| Crystal | Symmetry | Functional | Remark | ΔH$_{mix}$ relative to NiFe (P4/mmm) and CoFe (P4/mmm) [meV/atom] |
|---|---|---|---|---|
| Co2 Fe3 Ni1 | C2/m, no. 12 | PBEsol+SOC | doubtful: the cell and its end members may not have kept one structure | 51.81 |